DFT results

According to DFT-PBEsol, the (110) facet of fct FePt (5.7 Å film) has a surface energy of 2.6 J/m2.

According to DFT-PBEsol, the (0001) surface of B6As [R-3m] (7.9 Å film) has a surface energy of 2.7 J/m2.